First-principles data

quartz (silicon(IV) oxide) [P3_221], zirconium-vacancy pair (Zr_Si–V_Si), charge -1, spin 1/2, about C1 symmetry, nucleus: O with 1 Si at 1.59 Å and 1 Zr at 2.10 Å, part of the defect, 2.66 Å from the atom with the most spin; hybrid DFT (HSE06); ¹⁷O A-tensor eigenvalue of smallest magnitude: -2.07 MHz; ¹⁷O principal hyperfine coupling constant (middle by magnitude): -2.30 MHz; principal component of A(¹⁷O) with the largest absolute value: -15.8 MHz; core contribution to the ¹⁷O Fermi contact term: 3.50 MHz
baddeleyite-type hafnium(IV) oxide, tin substitutional on hafnium (Sn_Hf), charge -1, spin 1/2, about C1 symmetry, nucleus: O with 3 Hf at 2.11 to 2.18 Å, 2.51 Å from the atom with the most spin; hybrid DFT (HSE06) (remark: this charge is never the stable one); ¹⁷O A-tensor eigenvalue of smallest magnitude: -30.1 MHz; ¹⁷O principal hyperfine coupling constant (middle by magnitude): -30.2 MHz; principal component of A(¹⁷O) with the largest absolute value: -49.2 MHz; core contribution to the ¹⁷O Fermi contact term: 4.58 MHz